Simulation summary

We ran HISS on a (010) surface slab of ZnCdMgTe3 (thickness ≈ 9 Å, indices referred to the ordered cell) and found that its calculated lowest direct bandgap is 3.158 eV.

We ran MACE-MPA-0 (machine-learned potential) on In2GaAlO6 [P1] and found that its V/N is 12.0 Å3/atom.

When a (001)-oriented In2NiCa surface [#63] (film thickness 15.0 Å) is calculated with vdW-DF3-opt2, the vacuum work function is 4.24 eV.

When ordered K0.25Rb0.75LiTe [#107] is calculated with r2SCAN meta-GGA (remark: doubtful), the hole effective mass m_h* harmonically averaged over directions is 0.855 m_0.

We ran r2SCAN meta-GGA on IrLi4O4 [#87] (remark: not the ground state; doubtful: two programs disagree under PBEsol) and found that its net magnetic moment μ is 0.33 μB/atom.

We ran r2SCAN meta-GGA on the (001) surface of MnSbSe2Br [Pnma] (12.7 Å film) (remark: not the ground state) and found that its largest on-site spin moment is 4.548 μB.

When a (11-20)-oriented ZrNaS2 surface [#166] (film thickness 7.2 Å) is calculated with TM (remark: doubtful: it includes the strain energy of another functional's geometry), the surface energy per unit area is 0.90 J/m².

When a (10-11)-oriented hexagonal Gd2O2S surface (film thickness 8.9 Å) is calculated with HISS, the net magnetic moment μ is 2.80 μB/atom.

We ran r2SCAN meta-GGA on a (10-11)-oriented In4CuPd2 surface [#166] (film thickness 10.9 Å) and found that its density of electronic states g(E) within roughly 0.2 eV on either side of the Fermi level is 0.371 states/eV per atom.

When a neutral Sb-on-Zr antisite (5-fold site) in Zr5Sb3 [P63/mcm] (48-atom cell) is calculated with SCAN+rVV10, the density of electronic states g(E) within roughly 0.4 eV on either side of the Fermi level is 0.662 states/eV per atom.

We ran r²SCAN+rVV10 on the neutral V_Na defect (site 2 of 2) in PbCdNa2O4 [#10] (relative to the pure elements, supercell of 32 atoms) (remark: doubtful: it includes the strain energy of another functional's geometry) and found that its defect formation enthalpy ΔH_f is 4.17 eV.

We ran PBEsol+DMFT on the P_S defect (3-fold site) in Cr6LaS8 [#148] (substitution level 1/16) and found that its highest long-lived on-site d-electron moment in the paramagnetic (PM) phase is 0.309 μB and its max. instantaneous d moment is 1.938 μB.